Calculated properties

crystal & space group & system & functional & result \\
\hline
wurtzite InN & P63mc & (11-20) surface, 8.8 Å film & DFT (PBEsol) & avg. NN distance r$_{NN}$ 2.110 angstrom; slab thickness d between the centres of the outermost atoms 7.154 angstrom; minimum interatomic distance 2.056 angstrom \\
monoclinic Cu$_4$Co & C2/m, #12 & (100)-oriented surface, 11.0 Å film & DFT (PBEsol) & avg. NN distance r$_{NN}$ 2.459 angstrom; slab thickness d between the centres of the outermost atoms 10.02 angstrom; minimum interatomic distance 2.441 angstrom \\
delta′-NbN & P63/mmc & (11-20) surface, 9.0 Å film & DFT (PBE) & avg. NN distance r$_{NN}$ 2.121 angstrom; slab thickness d between the centres of the outermost atoms 7.420 angstrom; minimum interatomic distance 2.025 angstrom \\
trigonal palladium thiophosphate & P$\bar{3}$m1, #164 & two-dimensional crystal, 2 layers & PBE+D3(BJ) & avg. NN distance r$_{NN}$ 2.110 angstrom; vertical distance between the top and bottom atoms 16.05 angstrom; mean layer spacing 7.317 angstrom \\
CdHg2Zn2Te5 & Imm2 & (010) surface, 8.9 Å film & r2SCAN meta-GGA & avg. NN distance r$_{NN}$ 2.696 angstrom; slab thickness d between the centres of the outermost atoms 7.604 angstrom; minimum interatomic distance 2.595 angstrom \\
orthorhombic BiInNi$_2$ & Pmn2$_1$, #31 & (100)-oriented surface, 8.0 Å film & DFT (PBEsol) & avg. NN distance r$_{NN}$ 2.546 angstrom; slab thickness d between the centres of the outermost atoms 6.333 angstrom; minimum interatomic distance 2.471 angstrom \\
trigonal Cd$_2$AsCl & P3m1, #156 & (11$\bar{2}$0)-oriented surface, 6.8 Å film & DFT (PBE) & avg. NN distance r$_{NN}$ 2.594 angstrom; slab thickness d between the centres of the outermost atoms 5.157 angstrom; minimum interatomic distance 2.543 angstrom \\
MgAg2 & Cmcm & (001) surface, 11.9 Å film & DFT (PBEsol) & avg. NN distance r$_{NN}$ 2.828 angstrom; slab thickness d between the centres of the outermost atoms 9.817 angstrom; minimum interatomic distance 2.813 angstrom \\